First-principles data

| compound | system | method | remark | result |
|---|---|---|---|---|
| EtI adsorbed on Si(100)-(2×1), with one OH and one H on each dimer, and every OH on the same side of the row | coverage 0.85 per nm², intact | r2SCAN+rVV10 | not checked against measurements | adsorption energy (negative if bound) -0.44 eV |
| the gas-phase dissociation Ti(NH2)2⁻ → Ti(NH2) + NH2⁻ | - | ωB97M-V//ωB97X-D3(BJ) | not checked against measurements | dissociation energy at 0 K 3.79 eV |